| Crystal | Space group | Case | Method | Remark | Result |
|---|---|---|---|---|---|
| gold | Fm-3m | Au-site Li at the energy barrier top for 1/6[11-2] shear on (111) | PBEsol on r²SCAN geometries | not checked against measurements | segregation energy at the site closest to the fault plane (negative = bound) 0.072 eV; minimum segregation energy among sites near the fault, negative if attractive 0.002 eV |
| ruthenium | P6_3/mmc | Ru-site Ta at the energy barrier top for 1/3[-12-10] shear on (10-10) | RPBE on r²SCAN geometries | not checked against measurements; the reference site may not be converged | segregation energy at the site closest to the fault plane (negative = bound) -0.504 eV |
| aluminum nitride | P6_3mc | C substituting for N at an IDB*-type inversion domain boundary on (10-10), charge state -1 | HSE06 on r²SCAN geometries | not checked against measurements | segregation energy at the site closest to the fault plane (negative = bound) 0.074 eV; minimum segregation energy among sites near the fault, negative if attractive -0.032 eV |
| Mn_Ta in the outermost atomic layer of Ta(110) | - | - | r²SCAN+rVV10 on rescaled rev-vdW-DF2 geometries | the same calculation in rev-vdW-DF2 missed its lab check on pure metals; a lower magnetic state may have been missed; reference state: a lower magnetic state may have been missed | seg. energy (ref. like site at depth 4.6 Å, negative favors this site) 0.20 eV |
| copper | Fm-3m | Re_Cu at the ISF on the (111) plane | r2SCAN meta-GGA | not checked against measurements | segregation energy at the site closest to the fault plane (negative = bound) 0.072 eV; minimum segregation energy among sites near the fault, negative if attractive -0.018 eV |
| O in place of one Al atom 2.2 Å below the Al/Ir-terminated IrAl(110) surface | - | O relaxes off the site | rev-vdW-DF2 | this method missed its lab check on pure metals; metastable, as the impurity lies over 1 eV lower away from the site; reference state: a whole plane shifted sideways, so it may depend on the slab's size | seg. energy (ref. like site at depth 4.4 Å, negative favors this site) 0.50 eV |
| cadmium telluride | F-43m | Mn_Cd at the ISF on the (111) plane, charge state 0 | HSE06 on r²SCAN geometries | not checked against measurements | segregation energy at the site closest to the fault plane (negative = bound) -0.003 eV |
| gallium nitride | P6_3mc | Fe substituting for Ga at an IDB*-type inversion domain boundary on (10-10), charge state 0 | r2SCAN meta-GGA | not checked against measurements | segregation energy at the site closest to the fault plane (negative = bound) -0.072 eV |
| InN | P63mc | Sb on In's site at the I2 stacking fault on (0001), charge 0 | PBEsol on r²SCAN geometries | not checked against measurements; the reference site may not be converged; the charge may not stay on the guest | segregation energy at the site closest to the fault plane (negative = bound) -0.018 eV; minimum segregation energy among sites near the fault, negative if attractive -0.117 eV |
| substitutional Mg at the Co site 0.1 Å below the Co/Si-terminated CoSi(100) surface | - | optimized geometry has Mg off its nominal site | rev-vdW-DF2 | this method missed its lab check on pure metals | seg. energy (ref. like site at depth 4.3 Å, negative favors this site) -2.05 eV |
| niobium | Im-3m | Nb-site Si at the energy barrier top for 1/2[1-11] shear on (110) | r2SCAN meta-GGA | not checked against measurements | segregation energy at the site closest to the fault plane (negative = bound) -0.201 eV; change in fault energy per 1% of sites, estimated for a dilute random solid solution -3.1 mJ/m² |
| zinc oxide | P6_3mc | Ag replacing Zn at the I1 fault, (0001) plane,, charge state -1 | HSE06 on r²SCAN geometries | not checked against measurements | dopant segregation energy at the site closest to the fault plane, taken from the side of the polar fault with the lower dopant energy, negative values meaning segregation is favored -0.004 eV; dopant segregation energy at the most favorable site near the fault, taken from the side of the polar fault with the lower dopant energy, negative values meaning segregation is favored -0.022 eV |
| Al in place of one Rh atom 2.3 Å below the Al/Rh-terminated RhAl(110) surface | - | - | r²SCAN+rVV10 on rescaled rev-vdW-DF2 geometries | the same calculation in rev-vdW-DF2 missed its lab check on pure metals; reference state: run without spin, though it may be magnetic | seg. energy (ref. like site at depth 4.3 Å, negative favors this site) -0.81 eV |
| molybdenum | Im-3m | Ga_Mo at the (112) CTB | PBEsol on r²SCAN geometries | not checked against measurements | segregation energy at the site closest to the fault plane (negative = bound) 0.006 eV; minimum segregation energy among sites near the fault, negative if attractive -0.142 eV |
| silicon carbide | F-43m | Ti substituting for Si at the (110) antiphase boundary, laterally displaced from the ideal structure, net charge 0 e (e > 0) | r2SCAN meta-GGA | not checked against measurements; the reference site may not be converged | segregation energy at the site closest to the fault plane (negative = bound) 0.424 eV; minimum segregation energy among sites near the fault, negative if attractive -0.366 eV |
| indium phosphide | F-43m | Tl substituting for In at the (110) antiphase boundary, laterally displaced from the ideal structure, net charge 0 e (e > 0) | r2SCAN meta-GGA | not checked against measurements | segregation energy at the site closest to the fault plane (negative = bound) -0.307 eV |
| nickel monoaluminide | Pm-3m | Ru substituting for Al at the (110) antiphase boundary, 1/2[1-11] shift, after a sideways translation away from the ideal geometry | PBEsol on r²SCAN geometries | not checked against measurements; the reference site may not be converged | segregation energy at the site closest to the fault plane (negative = bound) -0.389 eV |
| gallium phosphide | F-43m | Ti substituting for Ga at the (110) antiphase boundary, laterally displaced from the ideal structure, net charge +1 e (e > 0) | PBEsol on rescaled r²SCAN geometries (VASP) | not checked against measurements | segregation energy at the site closest to the fault plane (negative = bound) 0.648 eV; minimum segregation energy among sites near the fault, negative if attractive -0.072 eV |
| N in place of one Si atom in the top plane of the Si-terminated C54-TiSi2(111) surface | - | axes a < b < c, N relaxes off the site | BEEF-vdW on rescaled rev-vdW-DF2 geometries | the same calculation in rev-vdW-DF2 missed its lab check on pure metals; the clean surface is partly reconstructed; reference state: metastable, as a structure with a displaced host atom lies lower | seg. energy (ref. like site at depth 4.4 Å, negative favors this site) -2.16 eV |
| tungsten | Im-3m | P_W at the (112) CTB | RPBE on r²SCAN geometries | not checked against measurements | segregation energy at the site closest to the fault plane (negative = bound) -0.115 eV; minimum segregation energy among sites near the fault, negative if attractive -0.595 eV |
| iridium | Fm-3m | Ir-site Nb at the energy barrier top for 1/6[11-2] shear on (111) | PBEsol on r²SCAN geometries | not checked against measurements | segregation energy at the site closest to the fault plane (negative = bound) -0.066 eV; minimum segregation energy among sites near the fault, negative if attractive -0.176 eV |
| Ni-terminated δ-Ni2Si(100) with As substituted for one first-layer Ni atom | - | cell edges b₀ < a₀ < c₀ | RPBE on rescaled rev-vdW-DF2 geometries | the same calculation in rev-vdW-DF2 missed its lab check on pure metals; metastable, as the impurity lies lower away from the site | seg. energy (ref. like site at depth 4.4 Å, negative favors this site) -2.87 eV |
| silver | Fm-3m | Li_Ag at the (111) CTB | RPBE on r²SCAN geometries | not checked against measurements | segregation energy at the site closest to the fault plane (negative = bound) -0.004 eV |
| substitutional O on one Si site 1.5 Å below the Si-terminated CoSi2(111) surface | - | - | r²SCAN+rVV10 on rescaled rev-vdW-DF2 geometries | the same calculation in rev-vdW-DF2 missed its lab check on pure metals; the thin clean slab is slightly more stable with its upper planes slid; metastable, as the impurity lies over 1 eV lower away from the site; reference state: in this small cell a structure with slid planes lies lower | seg. energy (ref. like site at depth 6.1 Å, negative favors this site) 0.87 eV |
| germanium | Fd-3m | Ga_Ge at the ISF on the (111) plane, charge state -1 | r²SCAN (VASP) | not checked against measurements | segregation energy at the site closest to the fault plane (negative = bound) 0.022 eV; minimum segregation energy among sites near the fault, negative if attractive 0.007 eV |
| C | Fd-3m | Ti on C's site at the coherent twin boundary on (111), charge 0 | HSE06 on r²SCAN geometries | not checked against measurements | segregation energy at the site closest to the fault plane (negative = bound) -0.178 eV; minimum segregation energy among sites near the fault, negative if attractive -0.469 eV |
| zinc selenide | F-43m | Na_Zn at the ISF on the (111) plane, charge state -1 | HSE06 on r²SCAN geometries | not checked against measurements | dopant segregation energy at the site closest to the fault plane, taken from the side of the polar fault with the lower dopant energy, negative values meaning segregation is favored -0.036 eV |
| Rh | Fm-3m | Al on Rh's site at the intrinsic stacking fault on (111) | RPBE on r²SCAN geometries | not checked against measurements | segregation energy at the site closest to the fault plane (negative = bound) -0.134 eV |
| tungsten disilicide | I4/mmm | Sn_Si at the (110) stacking fault, one half-crystal displaced by 1/4[1-11] relative to the other | r2SCAN meta-GGA | not checked against measurements | segregation energy at the site closest to the fault plane (negative = bound) 0.116 eV; minimum segregation energy among sites near the fault, negative if attractive -0.012 eV |
| InAs | F-43m | Tl on In's site at the intrinsic stacking fault on (111), charge 0 | r²SCAN (VASP) | not checked against measurements | segregation energy at the site closest to the fault plane (negative = bound) 0.008 eV; minimum segregation energy among sites near the fault, negative if attractive 0.000 eV; change in the fault energy per 1% of sites (of the In sites, estimated for a dilute random solution) 0.2 mJ/m² |
| Cl-substituted hexagonal MoSi2(10-11) (one Mo site, 1.7 Å below the Si-terminated surface) | - | optimized geometry has Cl off its nominal site | r²SCAN+rVV10 on rescaled rev-vdW-DF2 geometries | the same calculation in rev-vdW-DF2 missed its lab check on pure metals; a host atom moved far off its site; metastable, as a structure with a displaced host atom lies lower; reference state: a host atom moved far off its site | seg. energy (ref. like site at depth 4.6 Å, negative favors this site) -3.80 eV |
| gallium antimonide | F-43m | Te_Sb at the (111) CTB, twinned by rotation, not reflection, net charge +1 | HSE06 on r²SCAN geometries | not checked against measurements | dopant segregation energy at the site closest to the fault plane, taken from the side of the polar fault with the lower dopant energy, negative values meaning segregation is favored -0.017 eV |